{"formula": "InS", "case": "2D sheet, uniaxial strain of +1.5% in the sheet plane, transverse to the shortest primitive vector, no Poisson relaxation", "xc": "HSE06@PBE", "ionization potential [eV]": 6.80}
{"formula": "SnGeBi4Se4Te4", "case": "2D sheet", "xc": "HSE06@PBE", "remark": "doubtful: the step to a band edge, which was taken from another method's bands, may not hold here", "ionization potential [eV]": 4.94}
{"formula": "W2SSe3", "case": "2D sheet, uniaxial strain of +1.6% in the sheet plane, transverse to the shortest primitive vector, no Poisson relaxation", "xc": "PBEsol", "remark": "doubtful", "ionization potential [eV]": 5.46}
{"formula": "InGaS2", "case": "2D sheet, uniaxial strain of +3% in the sheet plane, transverse to the shortest primitive vector, no Poisson relaxation", "xc": "PBEsol", "remark": "doubtful", "ionization potential [eV]": 6.11}
{"formula": "InGaSSe", "case": "sheet", "xc": "r2SCAN", "ionization potential [eV]": 6.29}
{"formula": "CrMoO6", "case": "sheet, +0.5% biaxial strain in its plane", "xc": "HSE06", "remark": "doubtful", "ionization potential [eV]": 9.86}
{"formula": "Ga2SeS", "case": "2D sheet, biaxial strain ε∥ = +0.5%", "xc": "HSE06@PBE", "remark": "doubtful", "ionization potential [eV]": 6.61}
{"formula": "Pb2SSe", "case": "sheet, +1.5% biaxial strain in its plane", "xc": "WC", "remark": "doubtful", "ionization potential [eV]": 4.58}
{"formula": "NiBr2", "case": "2D sheet", "xc": "r2SCAN", "ionization potential [eV]": 6.66}
{"formula": "BiSbS3", "case": "2D sheet", "xc": "PBEsol", "remark": "doubtful", "ionization potential [eV]": 6.13}
{"formula": "CdCl2", "case": "2D sheet, in-plane uniaxial ε = +3%, ⊥ shortest lattice translation", "xc": "revTPSS", "ionization potential [eV]": 8.07}
{"formula": "PbO", "case": "2D sheet", "xc": "PBEsol", "ionization potential [eV]": 4.69}
{"formula": "MoSe2", "case": "2D sheet", "xc": "PBE", "ionization potential [eV]": 5.46}
{"formula": "In2SeS", "case": "2D sheet", "xc": "PBEsol", "remark": "doubtful", "ionization potential [eV]": 6.29}
{"formula": "Tl2S", "case": "2D sheet", "xc": "r2SCAN", "ionization potential [eV]": 4.77}
{"formula": "MoO3", "case": "2D sheet, biaxial strain ε∥ = +0.5%", "xc": "HSE06@PBE", "ionization potential [eV]": 9.61}
{"formula": "WMoSe4", "case": "2D sheet, biaxial strain ε∥ = -1%", "xc": "PW91", "ionization potential [eV]": 5.21}
{"formula": "WMoS4", "case": "sheet, -0.75% biaxial strain in its plane", "xc": "HSE06", "ionization potential [eV]": 6.21}
{"formula": "CdZnCl4", "case": "2D sheet, biaxial strain ε∥ = +2%", "xc": "PW91", "ionization potential [eV]": 8.05}
{"formula": "HfZrS4", "case": "2D sheet", "xc": "LDA", "ionization potential [eV]": 6.52}
{"formula": "In2PBr", "case": "sheet", "xc": "rSCAN", "ionization potential [eV]": 5.74}
{"formula": "GeCrTe3", "case": "2D sheet", "xc": "r2SCAN", "ionization potential [eV]": 5.05}
{"formula": "GeBrI", "case": "2D sheet, biaxial strain ε∥ = +1.5%", "xc": "PBEsol", "remark": "doubtful", "ionization potential [eV]": 6.40}
{"formula": "SnS2", "case": "sheet, +3% biaxial strain in its plane", "xc": "PBE+D3(BJ)", "ionization potential [eV]": 6.95}